Calculated properties

Within r²SCAN, neutral antisite Te on the Cd sublattice (Te(Cd)) (next to 1 Se and 3 Te) in MgCd3SeTe3 (P3m1) (32-atom cell) is found to have an avg. 1NN radial relaxation around the defect (+ outward, − inward) of 0.139 Å and a maximum atomic displacement in the host lattice of 0.405 Å.